First-principles data

BaMg2N2 (P-3m1) / r²SCAN / effective mass of electrons in the (001) plane: 0.42 mₑ / electron mass parallel to the c-axis: 1.6 mₑ
Fe₂K₂Br₇ (No. 2) / r²SCAN+U+rVV10 / me* (10° from a*): 35 mₑ / electron effective mass along a direction 17° from [011]: 46 mₑ
SrCmVO₄ (No. 39) / r²SCAN+U / effective mass of electrons along the crystallographic a axis: 1.4 mₑ / electron effective mass along [010]: 2.1 mₑ / electron mass parallel to the c-axis: 34 mₑ
MgCaSrAsP (No. 36) / r²SCAN+rVV10 / effective mass of electrons along the crystallographic a axis: 0.18 mₑ / electron mass parallel to the c-axis: 0.74 mₑ / electron effective mass along [010]: 0.90 mₑ
BiMg₂Na₂As (No. 99) / r²SCAN+rVV10 / effective mass of electrons in the (001) plane: 0.13 mₑ / electron mass parallel to the c-axis: 0.19 mₑ
C₅H₈CuO₅ (No. 14) / r²SCAN+rVV10 / electron mass parallel to the c-axis: 10 mₑ / electron effective mass along [010]: 17 mₑ
Mo₂CeTlO₈ (No. 164) / r²SCAN+U / effective mass of electrons in the (001) plane: 1.4 mₑ / electron mass parallel to the c-axis: 17 mₑ
VZnCsP₆O₁₈ (No. 1) / r²SCAN+U / effective mass of electrons along the crystallographic a axis: 11 mₑ
BiPbIO₆ (No. 149) / r²SCAN / effective mass of electrons in the (001) plane: 0.54 mₑ / electron mass parallel to the c-axis: 0.79 mₑ
Zn₂CdCl₆ (No. 15) / r²SCAN+rVV10 / effective electron mass at 9° to the a direction: 0.42 mₑ / electron effective mass at 9° from c*: 0.50 mₑ / electron effective mass along [010]: 0.57 mₑ
TcCdF₆ (No. 148) / r²SCAN / effective mass of electrons in the (001) plane: 4.2 mₑ / electron mass parallel to the c-axis: 4.0 mₑ
rubidium hexachlorouranate(IV) (No. 12) / r²SCAN+U / effective electron mass m*e (∥ [101̄]): 11 mₑ / electron effective mass along [010]: 14 mₑ / electron effective mass at 21° from c*: 19 mₑ